{"formula": "(Sc_Al, O_N) defect pair at the 180° domain wall parallel to (10-10) in hexagonal wurtzite AlN", "case": "zigzag inversion domain boundary (IDB*), charge state q = +1, defect at fractional coordinates (0.333, 0.667, 0) and (0.333, 0.667, -0.5) of the non-polar parent cell, one defect per 93 Å² of wall, planar wall motion", "xc": "LDA on r2SCAN+rVV10 geometries", "remark": "not checked against measurements; uncorrected for its images' field, which can attract the wall", "migration barrier for the domain-wall step through the defect, easier direction [eV]": 3.064, "ΔE‡ of the domain-wall step through the defect, harder direction [eV]": 3.233, "ΔE_barrier for the DW to pass the defect, overall, easier direction [eV]": 3.233, "highest overall energy barrier for domain-wall motion past the defect in the harder direction [eV]": 3.296}